crystal & system & method & remark & result \\
\hline
clean Cu(111) & ordered monolayer of the amine C8H19N (R-NH2 → RNH2*, R = octyl), 2-molecule cell, 5.21 molecules/nm² & optB88-vdW on rev-vdW-DF2 geometries & not checked against measurements; not every molecule is bonded to the surface & reaction energy per molecule (from the uncoated surface and the gas, negative if favourable) -1.46 eV \\
pristine (0001) face of the α polymorph of Al$_{2}$O$_{3}$ & ordered monolayer of the thiol C11H22S (R-SH → RS* + H*, R = undec-10-enyl, H* on a surface anion), 2-molecule cell, 3.41 molecules/nm² & BEEF-vdW on rev-vdW-DF2 geometries & not checked against measurements & reaction energy per molecule (from the uncoated surface and the gas, negative if favourable) -1.89 eV \\
bare (100) surface of TiN & ordered monolayer of the amine C12H27N (R-NH2 → RNH2*, R = dodecyl), 1-molecule cell, 3.74 molecules/nm² & BEEF-vdW on rev-vdW-DF2 geometries & not checked against measurements & reaction energy per molecule (from the uncoated surface and the gas, negative if favourable) -0.99 eV; work function of the uncoated surface 3.15 eV \\
($\bar{1}$11) face of bare monoclinic HfO$_{2}$ & ordered monolayer of the thiol C6H5F9S (R-SH → RS* + H*, R = 1H,1H,2H,2H-perfluorohexyl, H* on a surface anion), 3-molecule cell, 3.44 molecules/nm² & optB88-vdW on rev-vdW-DF2 geometries & not checked against measurements; protons moved, so the layer isn't quite the equation's product & reaction energy per molecule (from the uncoated surface and the gas, negative if favourable) -2.05 eV \\
clean W(110) & ordered monolayer of the sulfonic acid C10H5F17O3S (R-SO3H → RSO3* + ½ H2, R = 1H,1H,2H,2H-perfluorodecyl), 1-molecule cell, 2.36 molecules/nm² & rev-vdW-DF2 & not checked against measurements & reaction energy per molecule (from the uncoated surface and the gas, negative if favourable) -3.01 eV; reaction energy per area (from the uncoated surface and the gas, negative if favourable) -7.1 eV/nm²; work function of the uncoated surface 5.05 eV \\
bare (111) surface of Cu$_{2}$O & ordered monolayer of the amine C6H7N (R-NH2 → RNH2*, R = phenyl), 1-molecule cell, 3.23 molecules/nm² & BEEF-vdW on rev-vdW-DF2 geometries & not checked against measurements; a non-stoichiometric surface may be more stable; includes a rearrangement of the surface & reaction energy per molecule (from the uncoated surface and the gas, negative if favourable) -1.39 eV \\
clean Ru(0001) & ordered monolayer of the sulfonic acid C4H10O3S (R-SO3H → RSO3* + ½ H2, R = butyl), 2-molecule cell, 4.54 molecules/nm² & BEEF-vdW on rev-vdW-DF2 geometries & not checked against measurements & reaction energy per molecule (from the uncoated surface and the gas, negative if favourable) -1.53 eV; work function of the uncoated surface 5.23 eV \\
α-cristobalite SiO2(101) with 4.9 single silanols per nm² & ordered monolayer of the silanetriol C2H8O3Si (O-H* + R-Si(OH)3 → O-Si(OH)2R* + H2O, R = ethyl), 4.9 molecules per nm², 2 per cell & rev-vdW-DF2 & not checked against measurements; the silanes aren't cross-linked & reaction energy per molecule (from the uncoated surface and the gas, negative if favourable) -0.80 eV; reaction energy per area (from the uncoated surface and the gas, negative if favourable) -3.9 eV/nm² \\
clean Co(0001) & ordered monolayer of the carboxylic acid C7H6O2 (R-COOH → RCOO* + ½ H2, R = phenyl), 1-molecule cell, 3.17 molecules/nm² & rev-vdW-DF2 & not checked against measurements & reaction energy per molecule (from the uncoated surface and the gas, negative if favourable) -1.27 eV; reaction energy per area (from the uncoated surface and the gas, negative if favourable) -4.0 eV/nm²; work function of the uncoated surface 5.23 eV \\
clean Au(111) & ordered monolayer of the carboxylic acid C5H10O2 (R-COOH → RCOO* + ½ H2, R = butyl), 1-molecule cell, 4.58 molecules/nm² & BEEF-vdW on rev-vdW-DF2 geometries & not checked against measurements; without the herringbone reconstruction & reaction energy per molecule (from the uncoated surface and the gas, negative if favourable) 0.27 eV; work function of the uncoated surface 5.34 eV \\
bare Mo(110) & ordered monolayer of the thiol C12H23F3S (R-SH → RS* + ½ H2, R = 12,12,12-trifluorododecyl), 3.58 molecules per nm², 1 per cell & r2SCAN+rVV10 on rev-vdW-DF2 geometries & not checked against measurements & reaction energy per molecule (from the uncoated surface and the gas, negative if favourable) -3.68 eV; work function of the uncoated surface 4.76 eV \\